Simulation summary

formula & system & theory & remark & log10 of the reverse rate coefficient in s⁻¹ per surface site at 300 °C, for unit coverages of the reacting species \\
\hline
conversion of the ring species cyclo[C(CC)CHCHCHCHCH]* to cyclo[C(CC)CCHCHCHCH]* with release of H* onto Mo(111) & - & harmonic transition-state theory on r2SCAN+rVV10//rev-vdW-DF2 & the same calculation in rev-vdW-DF2 missed its lab check on barriers; a lower minimum than the products' lies just after the saddle & 3.7 \\
H-transfer step from adsorbed SiH3CH3 to the Ru(0001) surface, SiH3CH3* → SiH2CH3* + H* & - & harmonic transition-state theory on rev-vdW-DF2 & this method missed its lab check on barriers; a bond is so stretched that an adsorbate may be little more than its pieces; it probably has a faster way to split; no saddle was found on the path; a reactant or product has no intact minimum & 4.5 \\
reaction Ir(MeCp)(chd)* → Ir(cyclo[CH2CHCHCHCHCH])(MeCp)* + H* on Ir(211) & chd: 1,3-cyclohexadiene & harmonic transition-state theory on rev-vdW-DF2 & this method missed its lab check on barriers; a pose with a barely broken bond is lower; DFT didn't follow the whole path & -7.5 \\
reaction CCCC* → CCC* + C* on the Si-terminated tetragonal MoSi2(112) surface & - & harmonic transition-state theory on optB88-vdW//rev-vdW-DF2 & the same calculation in rev-vdW-DF2 missed its lab check on barriers; the surface itself rearranges & 0.8 \\